When Cs2LiRuCl6 (No. 164) is calculated with r²SCAN+rVV10, the root mean square atomic displacement (Cs, ∥ c, 298 K) is 0.173 angstrom, the u_rms,⊥c(Cs, 298 K) is 0.146 angstrom, the root mean square atomic displacement (Li, ∥ c, 298 K) is 0.144 angstrom, the u_rms,⊥c(Li, 298 K) is 0.188 angstrom, the root mean square atomic displacement (Ru, ∥ c, 298 K) is 0.112 angstrom and the u_rms,⊥c(Ru, 298 K) is 0.115 angstrom.
When NiPtF6 (No. 148) (600 K) is calculated with r²SCAN+U, the frequency at which the normalised accumulated lattice thermal conductivity reaches 50% is 61 cm^-1 and the frequency at which the normalised accumulated lattice thermal conductivity reaches 90% is 169 cm^-1.
When BaNb2O6 (C2221) (at 300 K) is calculated with DFT-r2SCAN, the lattice thermal conductivity along the a axis within a single 100 nm grain is 2.0 W/(m K), the lattice thermal conductivity κ_L of an individual 100 nm crystallite along the b axis is 1.6 W/(m K) and the lattice thermal conductivity along the c axis within a single 100 nm grain is 1.5 W/(m K).
We ran r²SCAN + SOC on n-type conduction in YZrF7 (No. 4) and found that its (PF/τ)_max (300 K) is 8.8 ×10¹⁰ W/(m K² s), its (PF/τ)_max (600 K) is 10 ×10¹⁰ W/(m K² s) and its (PF/τ)_max (900 K) is 9.0 ×10¹⁰ W/(m K² s).
We ran r²SCAN + SOC on mobile holes (h⁺) in K2NaGaAs2 (No. 72) and found that its Seebeck coefficient S at T = 900 K and doping concentration 1e+18 cm⁻³ is 764 μV/K, its Seebeck coefficient S at T = 900 K and doping concentration 1e+19 cm⁻³ is 574 μV/K, its Seebeck coefficient S at T = 900 K and doping concentration 1e+20 cm⁻³ is 376 μV/K and its Seebeck coefficient S at T = 900 K and doping concentration 1e+21 cm⁻³ is 189 μV/K.
When Y3VO6 (No. 36) (300 K) is calculated with r²SCAN+U, the median phonon mean free path for heat conduction is 37 nm, the thermal-conductivity-weighted median phonon group velocity is 3.3 km s⁻¹ and the median lifetime of the phonons responsible for heat conduction is 11 ps.
When Mg4MnTe4S (I-4) is calculated with r²SCAN+rVV10, the constant-volume specific heat capacity at 298 K is 0.335 J/g·K.
We ran DFT-r2SCAN on SmCo3Ga2 (No. 191) (remark: without LO-TO splitting) and found that its maximum zone-center phonon frequency (no LO-TO splitting) is 286 cm^-1.
When MgAs2O4 (P42/mbc) (at 600 K) is calculated with DFT-r2SCAN, the median phonon mean free path for heat conduction is 17 nm, the thermal-conductivity-weighted median phonon group velocity is 3.0 km s⁻¹ and the median lifetime of the phonons responsible for heat conduction is 5.5 ps.
We ran r²SCAN + SOC on n-type conduction in Ag3Ga3SiSe8 (No. 81) and found that its Seebeck coefficient S at T = 300 K and doping concentration 1e+18 cm⁻³ is -264 μV/K, its Seebeck coefficient S at T = 300 K and doping concentration 1e+19 cm⁻³ is -101 μV/K and its Seebeck coefficient S at T = 300 K and doping concentration 1e+20 cm⁻³ is -27 μV/K.
When Cs2Li2GeO4 (No. 2) is calculated with DFT-r2SCAN, the first moment of the normalized cesium partial phonon density of states is 69 cm^-1, the first moment of the normalized lithium partial phonon density of states is 423 cm^-1, the first moment of the normalized germanium partial phonon density of states is 286 cm^-1 and the first moment of the normalized oxygen partial phonon density of states is 392 cm^-1.
When 1T-SiTe2 (P-3m1) is calculated with r²SCAN+rVV10, the mean force-constant self-term for Si is 100 N/m and the mean force-constant self-term for Te is 84 N/m.